r2SCAN predicts that cubic double perovskite Ba₂ZnUO₆ has a mean atomic volume of 14.8 A^3/atom. r²SCAN+SOC gives holes in ReGaSi in P4/nmm (remark: The undoped crystal's own electrons and holes change the coefficient by 10 μV/K or more up to 10¹⁸ per cm³ at 300 K, up to 10¹⁹ at 600 K and up to 10²⁰ at 900 K, and the second set's often at heavier doping and lower temperature too. Those values hang on the gap, and on giving electrons and holes the same relaxation time. HSE06 gives these bands a gap of 0.63 eV) a thermopower at 900 K for a doping level of 1e+18 cm⁻³ of 10 μV/K, a thermopower at 900 K for a doping level of 1e+19 cm⁻³ of 57 μV/K, a thermopower at 900 K for a doping level of 1e+20 cm⁻³ of 179 μV/K and a thermopower at 900 K for a doping level of 1e+21 cm⁻³ of 63 μV/K.